monoclinic HfO2 (P21/c), F on O's site next to Lu on Hf's site, on the O site with 3 Hf neighbours at a mean 2.08 Å, net spin 1 μB at charge +1 and 0 μB at charge 0 by HISS (remark: the host also self-traps holes; from an extrapolated curve; such barriers missed their lab check, and real ones can be far lower) → classical barrier to hole trapping by the defect in charge state 0, from configuration-coordinate curves 0.08 eV, ΔEb for h⁺ capture (Marcus), initial charge state 0 0.08 eV